Computed values

## Ca$_{2}$Sn(100) [Pnma]/SnO$_{2}$(100) [P4$_{2}$/mnm] interface
r²SCAN+rVV10 results
work of separation: 1.68 J m-2
shortest film–substrate distance: 2.17 Å
interface dipole: -3.28 eV

## film of Ni(111) on TaN(10$\bar{1}$0) (tungsten carbide type)
r²SCAN+rVV10 results
work of separation: 2.95 J m-2
adhesion energy W$_{ad}$ (capped at twice the metal's surface energy): 2.95 J m-2
equilibrium wetting angle θ$_{eq}$: 79 °
interface distance d$_{int}$: 1.83 Å